According to PBEsol, the (101) facet of CoRhTi₄ (P4/mmm) (film thickness 11.4 Å) (remark: doubtful: the cell isn't fully relaxed) has a net moment of 0.00 μB/atom.
At the r2SCAN level, the (0001) surface of VSn2 (P6222) (4.9 Å film) shows a net moment of 1.16 μB/atom.